Calculated properties

When V<sub>2</sub>NiAu [P4/mmm] is calculated with r²SCAN, the unit-cell parameter a is 3.639 Å and the cell length c is 4.015 Å.